Computed values

An O atom (bonded to 2 In and 1 Ga; 3.10 Å from the defect) at an O vacancy (charge 0; the missing O was bonded to 1 In, 1 Ga and 2 Zn; nearest metals Zn at 1.7 Å, Zn at 1.7 Å, Ga at 1.7 Å, In at 2.4 Å and In at 3.4 Å) in amorphous InGaZnO4 quenched at 270 K/ps was studied in HSE06 on r²SCAN geometries (remark: such values missed their lab check; a learned potential made the glass; includes a lasting rearrangement of the glass), where its C_Q (e²qQ/h) of ¹⁷O equals 4.92 MHz.
Within ωB97M-V//ωB97X-D3(BJ), the gas-phase ion-pair formation e⁻ + tBu → Me2C=CH2⁺ + H⁻ + e⁻ (parent molecule: tert-butyl radical) (remark: not checked against measurements) is found to have a thermochemical threshold E_th(0 K) of 9.68 eV.
the breaking of the zinc–oxygen bond by aqueous HF2⁻ in the Zn(OH)(H2O)2–OSn(OH)3 cluster model of indium, gallium, zinc or tin oxide (for example IGZO or ITO) (plus 3 explicit H2O, etchant conc. 1 M, route beginning with attachment of the incoming group to the metal) was studied in ωB97M-V/SMD//B3LYP-D4 (remark: this method missed its lab check; includes the metal's uptake of water; the metal may hold too few waters; forms with a further bridge, which can be much lower, were left out), where its electronic energy change from the isolated reactants to the product complex equals -178.5 kJ/mol.
Within DFT (r2SCAN), substoichiometric antipolar Pbca Hf0.25Zr0.75O2 missing 6.25% of its oxygen atoms, with the vacancies uncompensated (fully relaxed, single Zr24Hf8O60 SQS) (remark: not checked against measurements) is found to have a short lattice constant of the pseudocubic cell of 5.041 angstrom, an intermediate pseudocubic lattice parameter of 5.049 angstrom and a longest pseudocubic lattice constant of 5.259 angstrom.
Within r²SCAN on r²SCAN+rVV10 geometries, a Br atom (bonded to 3 Ru of the surface; one of 3 alike) of reacted SiBr4 (split into BrSi (on Ru) and 3 × Br (on Ru)) on bare Ru(0001) (coverage 0.99 per nm²) (remark: other products may be lower) is found to have a ground-state Bader charge of Br of -0.34 e, a QTAIM charge of Br in the presence of the core hole, including the hole's charge of 0.04 e and a Bader electrons gained by the adsorbate upon core-hole creation (overestimates the charge transfer) of 0.69.
the Ta((CH3)3CN)(N(CH3)2)3 + N2H4 → Ta((CH3)3CNH)(N(CH3)2)3(NH2NH) addition channel in the gas phase was studied in ωB97X-D3(BJ), where its atomic charge of Ta in the first reactant from Hirshfeld population analysis equals 0.67 e, its reacting H-N bond distance in reactant 2 equals 1.02 angstrom and its Mayer bond order of the second reactant's reacting hydrogen–nitrogen bond equals 0.99.
Within HISS, a near-interface Ge dangling bond with three O back-bonds at GeO2/Ge(001) (3.7 Å into the amorphous GeO2 from interface 2, total charge +1, reaction: Ge-H + H on an anion → bare Ge + H2) (remark: one path at one site in one model; not checked against measurements) is found to have an initial-state energy relative to the isolated neutral dangling bond, gas-phase H2 and a hole at the Ge valence-band maximum of -1.47 eV, an energy of the transition state with respect to a lone neutral dangling bond, a free H2 molecule and a hole at the Ge VBM of 0.09 eV and a final-state energy E_FS measured from the separated neutral dangling bond, gas-phase H2 and hole at the top of the Ge valence band of 0.06 eV.
A C-for-Ti substitution (C_Ti) in tetragonal perovskite PbTiO3 (chemical potentials referenced to the elemental phases) was studied in r²SCAN with HSE06 band edges (remark: not checked against measurements), where its defect formation energy at mid-gap equals 6.96 eV and its q minimizing the formation energy E_f(q) at E_F = E_g/2 above the VBM equals 0.00 e.
The etch step *IrCl2 + *Cl → IrCl3(g) (the Ir is an adatom, and takes Cl from the terrace) on Ir(111) with 5.9 Cl per nm² on its terrace (1.02 nm² cell) was studied in r²SCAN+rVV10 (remark: not checked against measurements; the open-shell product is less sure), where its overall reaction energy to the desorbed products equals 4.29 eV, its energy of the desorbed gaseous product relative to its adsorbed state equals 4.51 eV and its E_des (from the most stable adsorbed form found) equals 4.61 eV.
Within a collision-limit estimate on CCSD(T)//PBE0-D3(BJ), the gas-phase reaction AlCl2(OSiH3) → AlCl2 + OSiH3 (remark: not checked against measurements) is found to have a common logarithm of an upper bound on the high-pressure-limit rate constant in s⁻¹ at 200 °C of -43.8, a common logarithm of an upper bound on the high-pressure-limit rate constant in s⁻¹ at 300 °C of -33.0 and a common logarithm of an upper bound on the high-pressure-limit rate constant in s⁻¹ at 400 °C of -25.3.
the gas-phase dissociative ionization e⁻ + Ru(dmae) → Ru + dmae⁺ (rearranged) + 2 e⁻ (dmae: 2-dimethylaminoethoxo) was studied in B2GP-PLYP-D3(BJ)//ωB97X-D3(BJ) (remark: not checked against measurements; a ground state's spin is unsure; spin-contaminated; an atom's spin-orbit lowering may be too small), where its thermochemical threshold E_th(0 K) equals 8.07 eV.
Within DFT-PBEsol, As in an interstitial position (As_i) in cubic In2O3 (q = +3) (remark: rough, as an atom is too loosely held to be harmonic) is found to have a longitudinal force constant Φ_L(As–O) for the 3 O atoms nearest to As of 11.9 eV/Å² and an As–O stretching force constant for the 4th to 6th nearest O atoms of -0.3 eV/Å².
The reaction O-H* + Ru(EtCp)2 → O-Ru(EtCp)* + EtCpH (Ru(EtCp)2 = bis(ethylcyclopentadienyl)ruthenium) at a full inhibitor layer of butanethiol (bound by BuSH + OH* → C4H9S* + H2O; 2.7 per nm²) on amorphous TiO2 with 4.1 OH per nm² (1.46 nm² cell) was studied in optB88-vdW//r²SCAN+rVV10 (remark: not checked against measurements; one patch of a glass that a learned potential made), where its final-state energy with products adsorbed, relative to reactants at infinite separation equals 0.33 eV.
oxygen-deficient Sc-doped rutile TiO2 (2 Ti-site Sc and 1 O vacancy in 8 f.u.) ((110)-oriented film constrained to the SnO2 lattice, most stable arrangement tested, Cm phase, ideal rutile frame with a ≤ b, single-domain state at fixed strain and 0 K) was studied in DFT-PBEsol (remark: the same calculation in r2SCAN+rVV10 missed its lab check; for one orientation of the dopants; the cell is polar, so this may be a frozen ferroelectric's response; undoped rutile TiO2 comes out much too soft), where its smallest principal value of the zero-frequency dielectric tensor equals 29.9, its second-largest eigenvalue of the total (electronic + ionic) dielectric tensor equals 59.8 and its ε_static (largest eigenvalue) equals 84.8.
one K adatom on free-standing monolayer 1T-PtSe2 with one Pt vacancy was studied in RPBE on r²SCAN+rVV10 geometries (remark: not checked against measurements; the highest hop lies on one face, not in the crossing), where its through-layer migration barrier for an atom landing on the upper face, relative to its landing site equals 1.30 eV and its penetration barrier from below, relative to the landing site equals 1.43 eV.
A free-standing 0.43 nm diameter [100] nanowire of NiSi2 (space group Fm-3m) (6 atoms per repeat, as Ni2Si4) was studied in RPBE on rescaled r²SCAN geometries (remark: partly reconstructed from the ideal cut), where its broadened density of states at the Fermi level (E_F in the band gap) equals 0.161 states/(eV atom).
Within DFT-PBEsol, lutetium-doped zinc blende AlN, 41.7 at.% on the cation sublattice (fully relaxed, single Al28Lu20N48 SQS) (remark: not checked against measurements) is found to have an a-axis lattice constant of 4.666 angstrom.
SiH(NMe2)3 adsorbed on β-Si3N4(0001) with 6.0 F and 6.0 NH per nm² (intact molecule, surface coverage 0.67 nm^-2) was studied in r²SCAN+rVV10, where its Bader charge on the adsorbate (net, positive for electron loss) equals 0.06 e and its vacuum level shift upon adsorption equals -0.22 eV.
Within DFT (r2SCAN), C on Al's site in alpha-Al2O3 (space group R-3c) (in its lowest form at each charge) (remark: not checked against measurements) is found to have a minimum principal component of the elastic dipole tensor, charge state -1, Fermi level at the valence band maximum (positive for expansion) of 1.1 eV, an elastic dipole P_mid (intermediate eigenvalue, positive for outward expansion of the crystal), charge -1, E_F = VBM of 3.6 eV and a maximum eigenvalue of the elastic dipole tensor P_ij for q = -1 and E_F = E_VBM (positive = expansive) of 3.6 eV.
A N-for-O substitution (N_O) in monoclinic ZrO2 (O_3c site, charge state q = -1) was studied in DFT-PBEsol, where its on-site IFC of N (softest axis) equals 4.2 eV/Å², its on-site force constant of N along the intermediate principal axis equals 17.1 eV/Å² and its largest eigenvalue of the on-site force-constant matrix of N equals 31.9 eV/Å².
The shifted (110) APB in GaSb (space group F-43m) (laterally translated relative to the ideal structure, repeat distance of 30 Å) was studied in HSE06 on r²SCAN geometries (remark: not checked against measurements), where its theoretical band gap of the perfect crystal equals 0.763 eV.
an isolated pair of neutral O and Pd atoms (lowest electronic state found, positive if the Pd end is positive) was studied in scalar-relativistic r²SCAN, where its dipole moment at a separation of 0.5 Å equals -3.09 D, its dipole moment at a separation of 0.6 Å equals -2.25 D, its dipole moment at a separation of 0.7 Å equals -2.64 D, its dipole moment at a separation of 0.8 Å equals -3.01 D, its dipole moment at a separation of 0.9 Å equals -3.09 D and its dipole moment at a separation of 1 Å equals -2.69 D.
ScNiP (space group Pnma) (DFT-r2SCAN optimised structure, b_0 < a_0 < c_0) was studied in hybrid DFT (HSE06) (remark: its Fermi surface is small, so slight doping could change this greatly; this method found a gap on its coarse mesh, which may be false), where its average Fermi velocity equals 4.23 ×10⁵ m/s.
Within ωB97M-V//ωB97X-D3(BJ), the gas-phase dissociation GeCl4(py)⁺ (in loosely held pieces) → GeCl3(py)⁺ + Cl (py: pyridine) (remark: not checked against measurements; DFT may falsely share the charge between the ion's pieces) is found to have a dissociation energy at 0 K of 0.19 eV.